Computed values

| Crystal | Case | Theory | Remark | EB(Mo 3d5/2) (EF = 0, calibrated to one experimental line) [eV] | EB(Mo 3d5/2) − EB(substrate Mo 3d5/2) [eV] |
|---|---|---|---|---|---|
| Mo(110)-(2×1) with 0.5 ML of O in threefold hollow sites | surface Mo atom (bonded to O and 10 Mo, and to F and Cl of the adsorbate; 1.1 Å below the adsorbate-free surface's top heavy atom; one of 2 alike) beside reacted ClF3 (split into Cl (on Mo) and 3 × F (on Mo)), 0.89 nm⁻² coverage | RPBE ΔSCF on r2SCAN+rVV10 geometries | its lab check passed, but had no case like this; other products may be lower | 228.30 | 0.40 |